First-principles data

| Crystal | System | Theory | Remark | O K-edge XANES onset shift (same atom, with defect minus without) [eV] | Shift of the intensity-weighted mean energy of the O K-edge absorption vs. the same atom with the defect absent [eV] |
|---|---|---|---|---|---|
| amorphous ternary oxide containing indium and gallium in a mole ratio of 1 to 5 | O atom (neighbours Ga at 1.82 Å (which has 4 O), Ga at 1.86 Å (5 O), Ga at 2.10 Å (5 O); 2.21 Å from the defect) at an O vacancy (charge +2; the missing O was bonded to 3 Ga; nearest metals Ga at 2.0 Å, Ga at 2.0 Å, Ga at 2.3 Å, Ga at 2.8 Å and Ga at 3.0 Å) | r2SCAN with a full core hole | such values missed their lab check; a learned potential made the glass | -0.80 | -0.58 |